[HSE06] zinc-blende SiGe (F-43m), Cd on Si's site, an ordered alloy, charge -1, spin 1/2, about Cs symmetry, nucleus: Cd with 4 Ge at 2.51 to 2.63 Å, part of the defect, 2.63 Å from the atom with the most spin (remark: sensitive to the k-mesh; the isotropic part lacks core polarization): cadmium-111 principal hyperfine constant smallest in magnitude = -4.17 MHz, intermediate-magnitude principal value of the ¹¹¹Cd hyperfine tensor = 175 MHz, largest-magnitude principal value of the ¹¹¹Cd hyperfine tensor = 177 MHz